Simulation summary

Crystal & Case & Theory & Remark & Result \\
\hline
the gas-phase ligand exchange Pt(CH3)2(CO)2 + SiCl(CH3)3 → Pt(CH3)Cl(CO)2 + Si(CH3)4 & - & ωB97X-D3(BJ) & - & entropy change from separated reactants to the transition state on the singlet potential energy surface at 298 K and 1 bar -182.4 J/(mol K); ΔZPE‡ (singlet, relative to separated reactants) 2.8 kJ mol⁻¹ \\
gas-phase formation of Zr(OH)$_3$Cl and HCl from Zr(OH)$_2$Cl$_2$ and H$_2$O by protonolysis & - & ωB97X-D3(BJ) & - & entropy change from separated reactants to the transition state on the singlet potential energy surface at 298 K and 1 bar -141.6 J/(mol K); ΔZPE‡ (singlet, relative to separated reactants) -6.4 kJ mol⁻¹ \\
gas-phase ligand exchange between Hf(N(CH$_3$)$_2$)4 and SiCl$_4$ giving Hf(N(CH$_3$)$_2$)3Cl and SiCl$_3$N(CH$_3$)$_2$ & - & ωB97X-D3(BJ) & - & entropy change from separated reactants to the transition state on the singlet potential energy surface at 298 K and 1 bar -236.2 J/(mol K); ΔZPE‡ (singlet, relative to separated reactants) 15.9 kJ mol⁻¹ \\
gas-phase oxidative-addition pathway from Pt(CH$_3$)$_2$(CO)$_2$ + SiH$_2$Cl$_2$ to PtH(SiHCl$_2$)(CH$_3$)$_2$(CO)$_2$ & - & ωB97X-D3(BJ) & - & entropy change from separated reactants to the transition state on the singlet potential energy surface at 298 K and 1 bar -181.7 J/(mol K); ΔZPE‡ (singlet, relative to separated reactants) 1.9 kJ mol⁻¹ \\
gas-phase silylation Hf(N(CH3)2)3Cp + Si2H6 → Hf(N(CH3)2)2(SiH3)Cp + SiH3N(CH3)2 & - & ωB97X-D3(BJ) & - & entropy change from separated reactants to the transition state on the singlet potential energy surface at 298 K and 1 bar -236.1 J/(mol K); ΔZPE‡ (singlet, relative to separated reactants) 20.8 kJ mol⁻¹ \\
gas-phase abstraction Cu(CH3COCHCOCH3)2 + O → Cu(CH$_3$C(O)CHC(CH$_2$)O)(CH3COCHCOCH3) + OH & acac: acetylacetonate & ωB97X-D3(BJ) & - & ΔS‡ (298 K, 1 bar, doublet path, vs. separated reactants) -149.2 J/(mol K); change in zero-point energy on going from the free reactants to the doublet transition state -10.0 kJ mol⁻¹ \\
the gas-phase protolysis TiCpCl3 + HI → TiCl3I + CpH & - & ωB97X-D3(BJ) & - & entropy change from separated reactants to the transition state on the singlet potential energy surface at 298 K and 1 bar -175.5 J/(mol K); ΔZPE‡ (singlet, relative to separated reactants) 3.0 kJ mol⁻¹ \\
ligand redistribution B(CH$_3$)$_3$(g) + GeH$_4$(g) → BH(CH$_3$)$_2$(g) + GeH$_3$CH$_3$(g) & - & ωB97X-D3(BJ) & - & entropy change from separated reactants to the transition state on the singlet potential energy surface at 298 K and 1 bar -167.7 J/(mol K); ΔZPE‡ (singlet, relative to separated reactants) 18.4 kJ mol⁻¹ \\
gas-phase oxygen transfer TaHCp2 + N2O → TaH(O)Cp2 + N2 & - & ωB97X-D3(BJ) & - & entropy change from separated reactants to the triplet-path TS at 298 K and 1 bar -160.3 J/(mol K); zero-point vibrational energy (ZPVE) contribution to the enthalpy of activation from the isolated reactants on the triplet surface 1.4 kJ mol⁻¹ \\
gas-phase formation of MoCl$_2$I$_2$ and HCl from MoCl$_3$I and HI by protonolysis & - & ωB97X-D3(BJ) & - & entropy change from separated reactants to the triplet-path TS at 298 K and 1 bar -152.8 J/(mol K); zero-point vibrational energy (ZPVE) contribution to the enthalpy of activation from the isolated reactants on the triplet surface 3.7 kJ mol⁻¹ \\
protonolysis channel of the gas-phase ReCl₅ + (CH₃)₂NNH₂ reaction leading to Re(CH₃N(CH₃)NH)Cl₄ + HCl & - & ωB97X-D3(BJ) & - & entropy change from separated reactants to the triplet-path TS at 298 K and 1 bar -193.2 J/(mol K); zero-point vibrational energy (ZPVE) contribution to the enthalpy of activation from the isolated reactants on the triplet surface -5.7 kJ mol⁻¹ \\
vapor-phase SiF$_2$ insertion into a bond of RhH(CO)$_4$ producing Rh(SiHF$_2$)(CO)$_4$ & - & ωB97X-D3(BJ) & - & entropy change from separated reactants to the transition state on the singlet potential energy surface at 298 K and 1 bar -166.5 J/(mol K); ΔZPE‡ (singlet, relative to separated reactants) 4.0 kJ mol⁻¹ \\
the gas-phase ligand exchange MoBr4 + SiH3N(CH3)2 → Mo(N(CH3)2)Br3 + SiH3Br & - & ωB97X-D3(BJ) & - & entropy change from separated reactants to the triplet-path TS at 298 K and 1 bar -192.5 J/(mol K); zero-point vibrational energy (ZPVE) contribution to the enthalpy of activation from the isolated reactants on the triplet surface 6.4 kJ mol⁻¹ \\
bimolecular gas-phase exchange RuF₅ + SiH(CH₃)₃ → RuHF₄ + SiF(CH₃)₃ & - & ωB97X-D3(BJ) & - & quartet-path activation entropy (298 K, 1 bar) relative to the isolated reactants -176.2 J/(mol K); zero-point vibrational energy contribution to the activation enthalpy from separated reactants, quartet path 4.9 kJ mol⁻¹ \\
gas-phase formation of Co(HCOO)Cl and HCl from CoCl$_2$ and HCOOH by protonolysis & - & ωB97X-D3(BJ) & - & quartet-path activation entropy (298 K, 1 bar) relative to the isolated reactants -144.4 J/(mol K); zero-point vibrational energy contribution to the activation enthalpy from separated reactants, quartet path -8.3 kJ mol⁻¹ \\
gas-phase insertion Ti(N(CH3)2)2Cl2 + SiCl2 → Ti(N(CH3)2)2(SiCl3)Cl & - & ωB97X-D3(BJ) & - & entropy change from separated reactants to the transition state on the singlet potential energy surface at 298 K and 1 bar -187.5 J/(mol K); ΔZPE‡ (singlet, relative to separated reactants) 3.0 kJ mol⁻¹ \\
gas-phase formation of WO(CH$_3$O)$_3$Cl and HCl from WO(CH$_3$O)$_2$Cl$_2$ and CH$_3$OH by protonolysis & - & ωB97X-D3(BJ) & - & entropy change from separated reactants to the transition state on the singlet potential energy surface at 298 K and 1 bar -166.1 J/(mol K); ΔZPE‡ (singlet, relative to separated reactants) -7.2 kJ mol⁻¹ \\
gas-phase formation of SiBr$_2$(OCH$_3$)$_2$ and HBr from SiBr$_3$OCH$_3$ and CH$_3$OH by protonolysis & - & ωB97X-D3(BJ) & - & entropy change from separated reactants to the transition state on the singlet potential energy surface at 298 K and 1 bar -180.8 J/(mol K); ΔZPE‡ (singlet, relative to separated reactants) 4.5 kJ mol⁻¹ \\
gas-phase protolysis MoCp2Cl2 + HCOOH → Mo(HCOO)Cp2Cl + HCl & - & ωB97X-D3(BJ) & spin-contaminated & entropy change from separated reactants to the transition state on the singlet potential energy surface at 298 K and 1 bar -168.0 J/(mol K); ΔZPE‡ (singlet, relative to separated reactants) -1.5 kJ mol⁻¹ \\
gas-phase reaction Al(CH3)Br2 → AlBr + CH3Br & - & PBE0-D3(BJ) & the same calculation in ωB97M-V missed its lab check on main-group barriers & activation entropy at 298 K and 1 bar (one step) 5 J/(mol K) \\
abstraction reaction B(CH$_3$)$_3$ + OH → B(CH$_2$)(CH$_3$)$_2$ + H$_2$O in the gas phase & - & ωB97X-D3(BJ) & - & ΔS‡ (298 K, 1 bar, doublet path, vs. separated reactants) -117.0 J/(mol K); change in zero-point energy on going from the free reactants to the doublet transition state -2.9 kJ mol⁻¹ \\
gas-phase exchange reaction between SiH[N(CH$_3$)$_2$]3 and BH$_3$ to form SiH$_2$[N(CH$_3$)$_2$]2 + BH$_2$N(CH$_3$)$_2$ & - & ωB97X-D3(BJ) & - & entropy change from separated reactants to the transition state on the singlet potential energy surface at 298 K and 1 bar -161.0 J/(mol K); ΔZPE‡ (singlet, relative to separated reactants) 17.6 kJ mol⁻¹ \\
ligand redistribution GeH$_4$(g) + BCl$_3$(g) → GeH$_3$Cl(g) + BHCl$_2$(g) & - & ωB97X-D3(BJ) & - & entropy change from separated reactants to the transition state on the singlet potential energy surface at 298 K and 1 bar -130.4 J/(mol K); ΔZPE‡ (singlet, relative to separated reactants) 9.2 kJ mol⁻¹ \\
gas-phase reaction Rh(C2H5C5H4)(CO)2 + CH$_3$SH → Rh(CH$_3$S)(CO)$_2$ + C2H5C5H5 & EtCpH: 1-ethylcyclopentadiene & ωB97X-D3(BJ) & - & entropy change from separated reactants to the transition state on the singlet potential energy surface at 298 K and 1 bar -177.1 J/(mol K); ΔZPE‡ (singlet, relative to separated reactants) -4.8 kJ mol⁻¹ \\
the gas-phase protolysis TiCpCl3 + CH3OH → Ti(CH3O)Cl3 + CpH & - & ωB97X-D3(BJ) & - & entropy change from separated reactants to the transition state on the singlet potential energy surface at 298 K and 1 bar -176.9 J/(mol K); ΔZPE‡ (singlet, relative to separated reactants) -11.6 kJ mol⁻¹ \\
ligand redistribution AlH(CH$_3$)$_2$(g) + SiH$_4$(g) → AlH$_2$(CH$_3$)(g) + SiH$_3$CH$_3$(g) & - & ωB97X-D3(BJ) & - & entropy change from separated reactants to the transition state on the singlet potential energy surface at 298 K and 1 bar -162.0 J/(mol K); ΔZPE‡ (singlet, relative to separated reactants) 14.4 kJ mol⁻¹ \\
gas-phase formation of Sn(CH$_3$)(NH$_2$)$_3$ and CH$_4$ from Sn(CH$_3$)$_2$(NH$_2$)$_2$ and NH$_3$ by protonolysis & - & ωB97X-D3(BJ) & - & entropy change from separated reactants to the transition state on the singlet potential energy surface at 298 K and 1 bar -155.2 J/(mol K); ΔZPE‡ (singlet, relative to separated reactants) -4.0 kJ mol⁻¹ \\
gas-phase reaction of the precursor Ir(hfac)(CO) with the co-reactant CH$_3$CH$_2$I, giving Ir(C$_2$H$_5$)(hfac)I(CO) by oxidative addition & hfac: hexafluoroacetylacetonate & ωB97X-D3(BJ) & - & entropy change from separated reactants to the transition state on the singlet potential energy surface at 298 K and 1 bar -183.6 J/(mol K); ΔZPE‡ (singlet, relative to separated reactants) -1.2 kJ mol⁻¹ \\
the gas-phase protolysis MoF6 + CH3CH2OH → Mo(CH3CH2O)F5 + HF & - & ωB97X-D3(BJ) & - & entropy change from separated reactants to the transition state on the singlet potential energy surface at 298 K and 1 bar -171.1 J/(mol K); ΔZPE‡ (singlet, relative to separated reactants) -0.2 kJ mol⁻¹ \\
gas-phase formation of WH$_2$(O)Cl$_2$ and HCl from WH(O)Cl$_3$ and H$_2$ by protonolysis & - & ωB97X-D3(BJ) (ωB97X-V for some structures) & - & entropy change from separated reactants to the transition state on the singlet potential energy surface at 298 K and 1 bar -118.0 J/(mol K); ΔZPE‡ (singlet, relative to separated reactants) 11.9 kJ mol⁻¹ \\
gas-phase reaction MoH2Cp2 + Si(OCH3)(OSiH3)3 → MoH2(CH3O)Cp + Si(OSiH3)3(cyclo[CHCHCHCHCH]) & second reactant: a molecular model of a methoxy group; surface modeled: silica & ωB97X-D3(BJ) & - & entropy change from separated reactants to the transition state on the singlet potential energy surface at 298 K and 1 bar -251.9 J/(mol K); ΔZPE‡ (singlet, relative to separated reactants) 6.1 kJ mol⁻¹ \\
protonolysis channel of the gas-phase RuF₅ + (CH₃)₃CNH₂ reaction leading to Ru((CH₃)₃CNH)F₄ + HF & - & ωB97X-D3(BJ) & spin-contaminated & ΔS‡ (298 K, 1 bar, doublet path, vs. separated reactants) -183.0 J/(mol K); change in zero-point energy on going from the free reactants to the doublet transition state -4.8 kJ mol⁻¹ \\